Compound, Space group, System, Theory, Remark, Result
FeCo4Pt5, Pmmm, -, HSE06, -, calculated E_gap 0.00 eV
MgZnTi2O6, R3, -, vdW-DF3-opt1, -, ΔH_mix relative to ZnTiO3 (R-3) and MgTiO3 (R-3) -2.383 meV atom⁻¹
In2Ga2STe5, Cm, "neutral missing indium atom (VIn) (next to 1 S and 3 Te), 30-atom supercell", r2SCAN, -, calculated widest gap in the density of states around EF 0.584 eV; calculated E_gap (HOMO-LUMO) 0.000 eV
BaIr2In9, P6/mmm, "cobalt at the iridium position (CoIr), 1 out of 4", r2SCAN, -, a 8.863 Å; c-axis length 4.324 Å; average distance from the dopant site to its 9 nearest neighbors 2.741 Å; volume change per atom -1.322 %
Al3GaN4, I-42m, -, MACE-MPA-0 (machine-learned potential), -, average volume per atom 10.9 Å³ per atom
Li4Tl2Al2SeS7, P1, -, PBEsol, -, average volume per atom 21.9 Å³ per atom
(110) Ni2AgAl3 surface, P4/mmm, 8.1 Å thick film, LDA, doubtful: it includes the strain energy of another functional's geometry, E_surf 1.78 J/m²
CaRhN, P42/mmc, "Ga substituting for Rh, 1 in 8", r2SCAN, -, energy of substitution 0.44 eV
Pb3ZnSTe3, Amm2, "bromine at the sulfur position (BrS), 1 out of 4", optPBE-vdW, -, calculated widest gap in the density of states around EF 0.956 eV; calculated E_gap (HOMO-LUMO) 0.000 eV
Ba3SrZn8Al2Sn6, Fmm2, -, HSE06, -, E_form -0.40 eV atom⁻¹
Hf4BN3, Pm-3m, "neutral missing boron atom (VB), supercell size: 32 atoms, reference: pure elements", SG4, -, formation energy E_f 0.92 eV
ZnGePAs, I2_12_12_1, -, AM05, doubtful: it includes the strain energy of another functional's geometry, E_form -0.16 eV atom⁻¹